Calculated properties

Calculations on EuMnRhGe<sub>2</sub> (space group #119) with r2SCAN yield a density of electronic states at ε<sub>F</sub> of 0.74 per eV per atom.